Computed values

According to r²SCAN, H interstitial in amorphous SnO2 (18 sampled sites that can trap electrons, Fermi level at the conduction band minimum) (remark: a learned potential made the glass; not checked against measurements) has a fraction of sites where charge state +1 has the lowest formation energy of 100 %. According to HISS, an O vacancy holding one H in amorphous In-Sb oxide (In:Sb = 5:1) (6 sampled sites that can trap electrons, Fermi level at the conduction band minimum) (remark: a learned potential made the glass; not checked against measurements) has a fraction of sites where charge state +1 has the lowest formation energy of 100 %. At the HSE06 level, H at an interstitial site in amorphous In-W oxide (In:W = 5:1 at. ratio) (18 sampled sites that can trap electrons, Fermi level at the conduction band minimum) (remark: a learned potential made the glass; not checked against measurements; single trapped electrons weren't searched, and may be lower in hybrids) shows a fraction of sites where charge state +1 has the lowest formation energy of 94 % and a fraction of sites where charge state -1 has the lowest formation energy of 6 %. At the DD-PBE0 level, an O vacancy holding one H in amorphous Ga-Sn oxide (Ga:Sn = 1:1) (6 sampled sites that can trap electrons, Fermi level at the conduction band minimum) (remark: a learned potential made the glass; not checked against measurements) shows a fraction of sites where charge state +1 has the lowest formation energy of 50 % and a fraction of sites where charge state -1 has the lowest formation energy of 50 %.